PET-OMAD-S (machine-learned potential) gives Sc4Te2Se (space group R-3m) (under biaxial strain of -1% in the (0001) plane) a ΔE vs. the undeformed cell of 1.292 meV per atom and an average in-plane normal stress (+ tensile, − compressive) of -1.002 GPa.
MACE-MPA-0 (machine-learned potential) predicts that LiCrAsCl (space group P3m1) has a lowest q = 0 optical phonon frequency ν_opt (minus sign if imaginary) of 87.04 cm^-1.
DFT (PBE) predicts that Tb2NiAs2 (space group P6_3/mmc) has an average volume per atom of 21.0 Å3/atom.
hybrid DFT (HSE06) predicts that magnesium chromate (space group I4_1/amd) has a theoretical minimum direct band gap of 3.292 eV.